According to PBEsol, Ag₅BiO₅ (silver bismuth oxide) (C2/m, #12) (-0.8% biaxial strain in the (001) plane) has a calculated electronic band gap of 0.00 eV. According to PBEsol, TaFe6Ga (P4/mmm) has a calculated electronic band gap of 0.00 eV.